PBEsol run on Ga3Al2NP4, (010) film, about 8 Å thick (on the ordered crystal's own axes), with As for the outermost P finished: ⟨d_NN⟩ = 2.168 Å, vertical distance between the top and bottom atoms = 6.614 Å, nearest-neighbour distance from a substitution site to the rest of the slab = 2.388 Å
optB88-vdW run on Pt₄Ru₅ (110) surface (I4/mmm, no. 139), t_film = 11.5 Å finished: computed E_gap = 0.0 eV
r2SCAN run on TiVW (P4/nmm, no. 129) finished: a = 3.116 Å, unit-cell parameter c = 9.470 Å, volumetric mass density = 10.21 g cm⁻³, ⟨d_NN⟩ = 2.655 Å, min. internuclear distance = 2.628 Å
r2SCAN run on GeMoSi (100) surface (P4/nmm, no. 129), t_film = 13.6 Å finished: surface energy γ = 2.1 J/m^2
r2SCAN run on BrCs₂I₅U (I4mm, no. 107) finished: ΔH_f = -1.7 eV atom⁻¹
PBEsol run on Ag₃PSe₄ (Pmn2₁, no. 31), Cr at the P position (Cr_P), 1 in every 4 substituted finished: net magnetic moment of the simulation cell (spin only) = 1 Bohr magnetons, largest local spin magnetic moment μ_spin = 1.360 Bohr magnetons
r2SCAN run on AsF₆NaRb₂ (Fm3̄m, no. 225), Mg at the Na position (Mg_Na), 1 in every 4 substituted finished: net magnetic moment of the simulation cell (spin only) = 1 Bohr magnetons, largest local spin magnetic moment μ_spin = 0.124 Bohr magnetons
OFR2 run on BaBiO₆SnSr (F4̄3m, no. 216) finished: cell volume per atom = 15 A^3/atom
r2SCAN run on Cu₆Pd₆Y (C2/m, no. 12), Au at the Pd position (Au_Pd) (site 3 of 3), 1 in every 12 substituted finished: a = 9.880 Å, unit-cell parameter b = 8.772 Å, unit-cell parameter c = 4.962 Å, ⟨d⟩ from the doped site to its 14 NNs = 2.870 Å, change in average atomic volume = 0.712 %
HSE06 run on ordered RuSi₀.₁₂₅Ge₀.₈₇₅ (R3, no. 146) finished: computed E_gap = 0.6 eV
LDA run on BaIn₄Zn (110) surface (Cmcm, no. 63), t_film = 4.5 Å finished: density of states within about 0.2 eV of the Fermi energy = 0.600 states/eV per atom
GAM run on Y4HfCN4 (I4/m) finished: density of states within about 0.4 eV of the Fermi energy = 0.134 states/eV per atom, enthalpy of mixing ΔH_mix from the I4/m end members Y₄HfN₅ and Y₄HfC₅ = -49.65 meV/atom